Simulation summary

AgCuZrTe3 [C2/m, monoclinic], holes by r²SCAN + spin-orbit coupling (remark: The undoped crystal's own electrons and holes change the coefficient by 10 μV/K or more up to 10¹⁸ per cm³ at 300 K, up to 10¹⁹ at 600 K and up to 10²⁰ at 900 K, and the second set's often at heavier doping and lower temperature too. Those values hang on the gap, and on giving electrons and holes the same relaxation time. r2SCAN usually makes a gap too narrow. HSE06 gives these bands a gap of 0.54 eV) -> highest power factor over relaxation time (with a coefficient of at least 100 microvolt per K, 300 K) 3.6 ×10¹⁰ W/(m K² s), highest power factor over relaxation time (with a coefficient of at least 100 microvolt per K, 600 K) 13 ×10¹⁰ W/(m K² s)
SmAgPb [P63mc, hexagonal], free carriers (electrons) by HSE -> highest power factor over relaxation time (300 K) 2.0 ×10¹⁰ W/(m K² s), highest power factor over relaxation time (600 K) 7.5 ×10¹⁰ W/(m K² s), highest power factor over relaxation time (900 K) 13 ×10¹⁰ W/(m K² s)
Mg3Nb2O8 [C2/m], electrons by r²SCAN + spin-orbit coupling -> highest power factor over relaxation time (300 K) 11 ×10¹⁰ W/(m K² s), highest power factor over relaxation time (600 K) 15 ×10¹⁰ W/(m K² s), highest power factor over relaxation time (900 K) 16 ×10¹⁰ W/(m K² s)
Sr6CaSn(BO3)6 [R-3, rhombohedral], free carriers (electrons) by r²SCAN + spin-orbit coupling -> highest power factor over relaxation time (300 K) 3.3 ×10¹⁰ W/(m K² s), highest power factor over relaxation time (600 K) 8.4 ×10¹⁰ W/(m K² s), highest power factor over relaxation time (900 K) 13 ×10¹⁰ W/(m K² s)
YB2C2 [P4/mbm, tetragonal], free carriers (electrons) by r²SCAN + spin-orbit coupling (remark: The undoped crystal's own electrons and holes change the coefficient by 10 μV/K or more up to 10²⁰ per cm³ at 300 K, up to 10²¹ at 600 K and up to 10²¹ at 900 K, and the second set's often at heavier doping and lower temperature too. Those values hang on the overlap, and on giving electrons and holes the same relaxation time. r2SCAN can close a real gap. HSE06 gives these bands no gap) -> highest power factor over relaxation time (300 K) 1.2 ×10¹⁰ W/(m K² s), highest power factor over relaxation time (600 K) 5.1 ×10¹⁰ W/(m K² s), highest power factor over relaxation time (900 K) 9.9 ×10¹⁰ W/(m K² s)
RbAu(SO4)2 [P-1, triclinic], holes by r²SCAN + spin-orbit coupling -> highest power factor over relaxation time (300 K) 8.8 ×10¹⁰ W/(m K² s), highest power factor over relaxation time (600 K) 14 ×10¹⁰ W/(m K² s), highest power factor over relaxation time (900 K) 15 ×10¹⁰ W/(m K² s)
HgCd2O3 [R-3m], holes by HSE06 + spin-orbit coupling -> highest power factor over relaxation time (300 K) 52 ×10¹⁰ W/(m K² s), highest power factor over relaxation time (600 K) 91 ×10¹⁰ W/(m K² s), highest power factor over relaxation time (900 K) 110 ×10¹⁰ W/(m K² s)
sulvanite Cu3VS4 [P-43m], holes by r²SCAN + spin-orbit coupling (remark: The undoped crystal's own electrons and holes change the coefficient by 10 μV/K or more up to 10¹⁸ per cm³ at 900 K, and the second set's often at heavier doping and lower temperature too. Those values hang on the gap, and on giving electrons and holes the same relaxation time. r2SCAN usually makes a gap too narrow. HSE06 gives these bands a gap of 2.01 eV) -> highest power factor over relaxation time (300 K) 16 ×10¹⁰ W/(m K² s), highest power factor over relaxation time (600 K) 42 ×10¹⁰ W/(m K² s), highest power factor over relaxation time (900 K) 59 ×10¹⁰ W/(m K² s)
NaTbSe2 [R-3m, rhombohedral], holes by r²SCAN + spin-orbit coupling -> highest power factor over relaxation time (300 K) 7.5 ×10¹⁰ W/(m K² s), highest power factor over relaxation time (600 K) 20 ×10¹⁰ W/(m K² s), highest power factor over relaxation time (900 K) 33 ×10¹⁰ W/(m K² s)
MgSeO4 [Pnma], electrons by HSE06 + spin-orbit coupling -> highest power factor over relaxation time (300 K) 3.0 ×10¹⁰ W/(m K² s), highest power factor over relaxation time (600 K) 8.2 ×10¹⁰ W/(m K² s), highest power factor over relaxation time (900 K) 15 ×10¹⁰ W/(m K² s)
BaAs2O6 [C2/c, monoclinic], free carriers (electrons) by r²SCAN + spin-orbit coupling -> highest power factor over relaxation time (300 K) 2.9 ×10¹⁰ W/(m K² s), highest power factor over relaxation time (600 K) 7.8 ×10¹⁰ W/(m K² s), highest power factor over relaxation time (900 K) 13 ×10¹⁰ W/(m K² s)
Li2CrO4 [R-3, rhombohedral], holes by r²SCAN + spin-orbit coupling (remark: The holes are so heavy that they may hop rather than move in bands, which the calculation assumes) -> highest power factor over relaxation time (300 K) 4.9 ×10¹⁰ W/(m K² s), highest power factor over relaxation time (600 K) 4.7 ×10¹⁰ W/(m K² s), highest power factor over relaxation time (900 K) 3.9 ×10¹⁰ W/(m K² s)
Zn2Ge3O8 [P4332, cubic], free carriers (electrons) by HSE06 + spin-orbit coupling -> highest power factor over relaxation time (300 K) 2.3 ×10¹⁰ W/(m K² s), highest power factor over relaxation time (600 K) 6.3 ×10¹⁰ W/(m K² s), highest power factor over relaxation time (900 K) 11 ×10¹⁰ W/(m K² s)
Cs2NaTbCl6 [Fm-3m], holes by HSE -> highest power factor over relaxation time (300 K) 28 ×10¹⁰ W/(m K² s), highest power factor over relaxation time (600 K) 45 ×10¹⁰ W/(m K² s), highest power factor over relaxation time (900 K) 52 ×10¹⁰ W/(m K² s)
NiSi3P4 [I-42m, tetragonal], holes by r²SCAN + spin-orbit coupling (remark: The undoped crystal's own electrons and holes change the coefficient by 10 μV/K or more up to 10¹⁹ per cm³ at 600 K and up to 10²⁰ at 900 K, and the second set's often at heavier doping and lower temperature too. Those values hang on the gap, and on giving electrons and holes the same relaxation time. r2SCAN usually makes a gap too narrow. HSE06 gives these bands a gap of 0.90 eV) -> highest power factor over relaxation time (with a coefficient of at least 100 microvolt per K, 300 K) 18 ×10¹⁰ W/(m K² s)
orthorhombic BaSi2, free carriers (electrons) by r²SCAN + spin-orbit coupling (remark: The undoped crystal's own electrons and holes change the coefficient by 10 μV/K or more up to 10¹⁸ per cm³ at 900 K, and the second set's often at heavier doping and lower temperature too. Those values hang on the gap, and on giving electrons and holes the same relaxation time. r2SCAN usually makes a gap too narrow. HSE06 gives these bands a gap of 1.28 eV) -> highest power factor over relaxation time (with a coefficient of at least 100 microvolt per K, 300 K) 15 ×10¹⁰ W/(m K² s)